DFT results

We ran DFT (r2SCAN) on Ta diffusion along the Σ13 (31-40)[0001] symmetric tilt grain boundary in hcp Ru (remark: this method missed its lab check) and found that its energy of the segregated solute minus that at its most stable site in bulk Ru is -0.89 eV.

We ran r2SCAN+rVV10 on initially unmodified, bare monoclinic WO3(001) in which 0.9 O per square nanometre have each given way to 2 F (periodic surface cell, 1.08 nm² in area) (remark: from a provisional projection) and found that its back-bond strength as mean ICOHP before modification, W–O bonds that stay intact at surface W bonding to 1 added F is -7.57 eV and its avg. ICOHP (W–O back bonds, intact), after modification, surface W bound to 1 added F is -7.64 eV.